Calculated properties

formula & method & remark & result \\
\hline
reaction AlCpCl2* → AlCpCl* + Cl* on Al-terminated Al3Ti(110) & optB88-vdW//rev-vdW-DF2 & this method puts whole depositions too far uphill & surface reaction energy ΔE, each adsorbate in its own cell 0.20 eV \\
gas-phase reaction SiH2 → SiH + H & r2SCAN-D4//PBE0-D3(BJ) & - & bond dissociation energy at 298 K (as an enthalpy) 309.8 kJ/mol \\